- ScCo6Si4 (P-6m2): r2SCAN formation enthalpy -0.51 eV per atom
- Cs<sub>3</sub>KAu<sub>2</sub>Sb<sub>2</sub> (Pm): r²SCAN+rVV10 formation enthalpy -0.60 eV per atom
- ZrPd2Si2 (I4/mmm): r2SCAN formation enthalpy -0.81 eV per atom
- Y<sub>2</sub>Pt<sub>4</sub>Ga<sub>5</sub> (Fmmm): r2SCAN formation enthalpy -0.92 eV per atom
- Rb<sub>2</sub>KUO<sub>4</sub> (C2/m): r²SCAN+U formation enthalpy -2.56 eV per atom
- Dy<sub>4</sub>PdGa<sub>12</sub> (Im-3m): r2SCAN formation enthalpy -0.66 eV per atom
- CsKPdH4 (I-4m2): r2SCAN formation enthalpy -0.33 eV per atom
- La2CoCu (P21/m): r2SCAN formation enthalpy -0.01 eV per atom